compound; symmetry; system; method; remark; result
C on Si's site near the interface of nitrided SiO2 on the polar faces of 4H-SiC; -; 0.9 Å into the amorphous SiO2 from interface 2, the C face, (000-1), of 4H-SiC against nitrided SiO2, at a site bonded to 1 C + 3 O; TASK; "one site in one model; includes a wider rearrangement of the stack; its depth differs with its charge; the same calculation in HSE06 missed its lab check"; "U_eff (q = 0) 5.94 eV; U_eff (q = -1) -3.04 eV"
HfSiO4; I41/amd; B on Si's site next to Ti on Hf's site, charge 0, spin 1/2, about Cs symmetry, nucleus: O with 1 Ti at 2.03 Å, 1 B at 2.27 Å and 1 Hf at 2.31 Å, with the most spin; HSE06; a lower, rearranged state exists; "isotropic hyperfine interaction with the oxygen-17 nucleus -43.1 MHz; anisotropic part b of the ¹⁷O hyperfine interaction (A∥ = a_iso + 2b) -133 MHz; CQ(¹⁷O) -15.1 MHz; EFG asymmetry parameter η 0.35; spin density integrated over the atom's Voronoi cell 0.939 electrons; local s-channel spin population (PAW-sphere projection) 0.012 electrons"
baddeleyite (ZrO2); -; nitrogen-nitrogen pair (N_{O}–N_{O}), charge +3, spin 1/2, on the O site with 3 Zr at a mean 2.09 Å and the O site with 3 Zr at a mean 2.09 Å, about C1 symmetry, nucleus: O with 4 Zr at 2.13 to 2.33 Å, 2.83 Å from the atom with the most spin; HSE06; -; "isotropic hyperfine interaction with the oxygen-17 nucleus -2.42 MHz; anisotropic part b of the ¹⁷O hyperfine interaction (A∥ = a_iso + 2b) -2.32 MHz; CQ(¹⁷O) 0.85 MHz; EFG asymmetry parameter η 0.16; spin density integrated over the atom's Voronoi cell 0.015 electrons; p contribution to the site's PAW-sphere spin magnetisation 0.009 electrons"
initially clean Al(110) surface with F at a coverage of 8.9 × 10¹⁴ cm⁻²; -; recoil ejection of F from the surface, topmost F, bonded to 1 surface Al atom, initial velocity along the outward normal, 0.90 nm² supercell, T = 0 K; PBEsol on r2SCAN geometries; the same calculation in r2SCAN missed its lab check on differences between elements' cohesive energies; rigid dissociation energy for loss of neutral F (no atoms relaxed) 7.32 eV
gas-phase dissociative ionization e⁻ + AlMe2(SMe) → AlMe2 + SMe⁺ (rearranged) + 2 e⁻; -; -; r2SCAN-D4//ωB97X-D3(BJ); not checked against measurements; thermodynamic threshold (T = 0 K) 11.77 eV
antipolar orthorhombic (Pbca) Hf0.5Zr0.5O2 with Ba on 6.25% of the cation sites and compensating vacancies on 3.12% of the O sites; -; clamped to the polar phase's (111) plane at +2% biaxial strain, in its own lowest orientation, one quasi-random Hf15Zr15Ba2O62 cell; r2SCAN+rVV10; "not checked against measurements; the polar phase is strongly distorted"; energy above the polar Pca2_1 film -10.3 meV per formula unit
gaseous SnClBr; -; name: bromochlorotin; binary-encounter-Bethe (BEB) theory on G0W0 levels//ωB97X-D3(BJ); not checked against measurements; "⟨σ_ion v⟩ for Maxwellian electrons at kT_e = 2 eV 4.6e-16 m³/s; ⟨σ_ion v⟩ for Maxwellian electrons at kT_e = 3 eV 3.7e-15 m³/s; ⟨σ_ion v⟩ for Maxwellian electrons at kT_e = 5 eV 2.2e-14 m³/s; ⟨σ_ion v⟩ for Maxwellian electrons at kT_e = 10 eV 1e-13 m³/s"
dissociation of aqueous [Ce(C2HO4)(H2O)7]²⁺ into [Ce(C2O4)(H2O)7]⁺ and H⁺; -; ligand, in any protonation state: oxalate; ωB97M-V/C-PCM//B3LYP-D4 with no outer waters and a literature proton hydration energy; the same calculation in ωB97M-V/SMD missed its lab check; −log Ka at 25 °C -4.5
amorphous In-Ga oxide (In:Ga = 1:5); -; "O atom (bonded to 1 In and 2 Ga; 3.82 Å from the defect) at an O vacancy holding one H (charge +1; as H on metal; the missing O was bonded to 1 In and 2 Ga; nearest metals Ga at 1.6 Å, Ga at 2.0 Å, In at 2.5 Å, Ga at 3.3 Å and Ga at 3.6 Å)"; r²SCAN; "not checked against measurements; a learned potential made the glass; without the cell's charged background, about 0.2 eV higher per unit of positive charge; with the core hole its sign may differ"; "initial-state ΔBE(O 1s) vs. the O mean in the defect-free film -0.43 eV; change in the atom's initial-state O 1s binding energy on introducing the defect 0.03 eV"
a-InZnO (In:Zn = 1:2); -; In atom (bonded to 5 O at 2.11 to 2.25 Å), quenched sample no. 3, free of defects; r2SCAN with semicore states; "such values missed their lab check, which had only other elements; a learned potential made the glass"; quadrupole coupling constant C_Q of ¹¹⁵In -179 MHz
thermal ALD recipe for ruthenium on Ru(0001) with 1,1'-dimethylruthenocene dosed before H2O; -; doses: 10 Pa for 2 s then 100 Pa for 10 s, with 5 s purges; a mean-field microkinetic model on rev-vdW-DF2 (worse than guessing on published processes); "this model missed its lab check; the model has no sink for the precursor's carbon, so any that stays limits growth; no growth of Ru, with solid RuO2 favoured; that may be false, as this functional puts deposition too far uphill"; net Ru atom uptake per ALD cycle at 300 °C 0.00 atoms/nm²
the aqueous oxidation of the Si-Si bond of SiH(OH)-SiH2 in the ring SiH(OH)(SiH2)5 (a cluster model of amorphous silicon) by HO2⁻; -; 3 further explicit waters, etchant at 1 mol/L, multistep oxidation; ωB97M-V/C-PCM//B3LYP-D4; "this method missed its lab check; the change with temperature is unreliable"; log10 k (Eyring, per bond, k in s⁻¹, 80 °C, 1 M etchant) 8.0
gaseous GaC9F6H16NO2 in the saturated vapor over solid Ga2(C7H10F6NO2)2(Me)4 (C7H10F6NO2 has SMILES COCCNCC([O-])(C(F)(F)F)C(F)(F)F); -; hypothetical molecular crystal isostructural with its indium counterpart, space group P21/c, 2 formula units per primitive cell; r2SCAN+rVV10//rev-vdW-DF2; "the same calculation in rev-vdW-DF2 missed its lab check on differences between like compounds; melting and decomposition are ignored; the molecule's bonds changed as the crystal relaxed, so its structure may be wrong; the molecule's bonding changes as it leaves the crystal"; molar fraction at a saturation vapour pressure of 1 Torr 1
polar Pca2₁ Hf0.25Zr0.75O2 containing Sc on 12.5% of cation sites together with compensating O-site vacancies on 3.12% of O sites; -; cell and ions relaxed to zero stress, single Zr21Hf7Sc4O62 SQS cell, single-domain state, 1 along the long axis, 3 along P measured from the fluorite phase; HSE06; "not checked against measurements; the polar phase is strongly distorted"; "stress-form piezoelectric constant (e31) -0.18 C m⁻²; stress-form piezoelectric constant (e32) -1.28 C m⁻²; stress-form piezoelectric constant (e15) -0.02 C m⁻²; stress-form piezoelectric constant (e24) 0.63 C m⁻²"
alpha-GaN; -; vacancy-iron pair (Va_{N}–Fe_{Ga}), total spin moment of 4 μB in the 0 charge state and 3 μB in the -1 charge state; HISS; such values missed their lab check; full width at half maximum of the emission band at 0 K for hole capture at charge -1 0.44 eV
Pd-doped stepped Ir(211) (one substitutional dopant in the top plane); -; -; BEEF-vdW on rescaled rev-vdW-DF2 geometries; the same calculation in rev-vdW-DF2 missed its lab check on pure metals; "E_sub (Pd replacing Ir, solid Pd and Ir as references) -0.61 eV; E_seg (vs. equivalent site 4.6 Å deep, negative when this site is preferred) -1.12 eV"
clean monoclinic HfO2(-111) surface; -; N atom (bonded to H and 2 C, and to Hf of the surface) of intact adsorbed HNMe2, areal coverage of 0.76 per square nanometer; r2SCAN ΔSCF on r2SCAN+rVV10 geometries; not checked against measurements; "N 1s XPS binding-energy shift relative to N bonded to H and 2 C in HNMe2 vapour 0.40 eV; initial-state part of the N 1s shift (relative to N bonded to H and 2 C in gaseous HNMe2) 2.05 eV; final-state (screening) part of the N 1s shift (relative to N bonded to H and 2 C in gaseous HNMe2) -1.65 eV"
bare InP(110) surface; -; O atom (bonded to 2 H, and to In of the surface) of intact adsorbed H2O, areal coverage of 0.68 per square nanometer; r2SCAN ΔSCF on r2SCAN+rVV10 geometries; not checked against measurements; "O 1s BE shift from O with 2 bonded H neighbors in H2O vapor -1.61 eV; initial-state contribution to the oxygen 1s chemical shift from oxygen with 2 bonded hydrogen neighbours in H2O vapour 1.74 eV; screening contribution to the O 1s binding energy shift with respect to O bound to 2 H atoms in gaseous H2O -3.35 eV"
cristobalite-like GeSe2; I-42d; rhodium replacing germanium; r2SCAN+rVV10; this charge state isn't settled; "dNN(Rh–Se) at q = -1 2.35 angstrom; Rh displacement from the ideal lattice site, charge state -1 0.41 angstrom"
Ge(100)(2×1)-Cl (one Cl atop each dimer atom) with 1.6 F per nm² substituted for Cl; -; removal of one surface atom as GeF(g), simulation cell with a 1.28 nm² cross-section parallel to the surface; RPBE//r2SCAN+rVV10; "not checked against measurements; an upper bound"; energy required for removal at the least strongly held site found, any ligands being taken from the surface 3.24 eV
amorphous SiO2 surface model (OH coverage = 4.1 nm⁻²); -; "band of the antisymmetric C-H stretch of CH2 bonded to C and N (the lower in wavenumber of 2 such; one mode per cell) at the reacting site before the step (O)2Hf(NEtMe)2* + H2O → (O)2Hf(NEtMe)(OH)* + HNEtMe (earlier: Hf(NEtMe)4 binds at O-H and loses NEtMe as HNEtMe, then the grafted group loses NEtMe as HNEtMe to another O-H), cell covering 1.5 square nanometres"; PBEsol; one small patch, and a learned potential made the glass; mean bond distance of the stretching bonds 1.114 angstrom
an N dangling bond (backed by three Ga) near the interface of Al2SiO5 on GaN(0001); -; 1.1 Å into the GaN from interface 2, the N face, (000-1), of GaN against Al2SiO5, total charge 0, reaction: N• + H2 → N-H + H; RPBE; "one path at one site in one model; not checked against measurements"; reaction energy from isolated reactants to isolated products 0.02 eV
a-GaZnO (Ga:Zn = 5:1); -; "O atom (bonded to 3 Ga; 3.43 Å from the defect) at interstitial H (charge +1; as a hydroxyl; nearest metals Ga at 2.4 Å, Ga at 2.4 Å, Ga at 2.8 Å, Zn at 2.9 Å and Ga at 3.0 Å)"; LAK on r2SCAN geometries; "such values missed their lab check; a learned potential made the glass"; C_Q(¹⁷O) 5.92 MHz
aqueous [Bi(C6H4O2)2(H2O)]⁻; -; "square pyramidal, singlet, ligand bound by 4 phenolic O; ligand, in any protonation state: catecholate"; ωB97M-V/SMD//B3LYP-D4 with 12 explicit outer waters; -; intrinsic atomic orbital charge summed over the explicit outer waters -0.42 e
the aqueous conversion of [Te(HO2)2(OH)2(H2O)] (distorted square pyramidal, singlet, ligand bound by 2 O, protonated at O ×2) to [Te(HO2)2(OH)2] (seesaw, singlet, ligand bound by 2 O, protonated at O ×2); -; "balanced by liquid water; ligand, in any protonation state: peroxide"; r2SCAN-D4/SMD//B3LYP-D4 with no outer waters; not checked against measurements; standard Gibbs free energy change at 25 °C -3.7 kJ mol⁻¹
grain-boundary diffusion of Ar along the Σ11 (113)[1-10] symmetric tilt boundary of fcc Rh; -; -; r²SCAN; this method missed its lab check; "ΔE_sub of Ar relative to the most stable Ar state there 0.30 eV; energy of the Ar–vacancy pair on the Rh lattice sites above the Ar ground-state configuration there 0.00 eV"
diamond(100)-(2×1), with one H on each dimer atom, after replacing 7.9 H per nm² by F; -; removal of one surface atom as CF2(g), 1.01 nm² cell; rev-vdW-DF2//r2SCAN+rVV10; "not checked against measurements; an upper bound"; energy required for removal at the least strongly held site found, any ligands being taken from the surface 8.39 eV
a perfect crystal of C11b WSi2; -; pulled normal to (112) at 0 K with the lateral lattice held and no shear, in its smallest cell, which allows no slip; r²SCAN; -; mean lateral stress at the highest normal stress, tension positive 10.1 GPa
a-InZnO (In:Zn = 5:1); -; "O atom (neighbours In at 2.11 Å (which has 5 O), In at 2.25 Å (6 O), In at 2.30 Å (5 O), In at 2.34 Å (6 O); 2.25 Å from the defect) at an O vacancy (charge +2; the missing O was bonded to 4 In; nearest metals In at 2.3 Å, In at 2.7 Å, In at 2.7 Å, In at 2.8 Å and In at 3.4 Å)"; r2SCAN ΔSCF; "not checked against measurements; a learned potential made the glass; without the cell's charged background, about 0.2 eV higher per unit of positive charge"; O 1s core-level binding energy shift relative to the O average in the defect-free film 0.92 eV
anatase (TiO2); -; chromium replacing titanium, total spin moment of 1 μB in the +3 charge state and 2 μB in the +2 charge state; DD-r2SCAN; "the same atoms are lower as another defect; the spin is unsure; the carrier changes its orbital on the way; from an extrapolated curve; such barriers missed their lab check, and real ones can be far lower"; classical electron-capture energy barrier from the crossing of the configuration-coordinate curves, initial charge +3 1.22 eV
oxalic-acid-induced rupture of the Ge-O linkage in the Ge(OH)3-OGe(OH)3 cluster (a model of GeO2) in aqueous solution; -; microsolvated by 3 extra waters, 1 mol/L etchant, associative route; ωB97M-V/SMD//B3LYP-D4; "this method missed its lab check; the vibrations don't confirm a saddle"; sixth-TS electronic energy referenced to the separated reactants, Ge-O breaks -52.6 kJ mol⁻¹
gaseous Rh(Me-amd)(CO)2; -; name: dicarbonyl(N,N'-dimethylacetamidinato)rhodium; binary-encounter-Bethe (BEB) theory on G0W0 levels//ωB97X-D3(BJ); not checked against measurements; "maximum total electron-impact ionization cross section 28.4 Å²; E(σ_max) for electron-impact ionization 79 eV"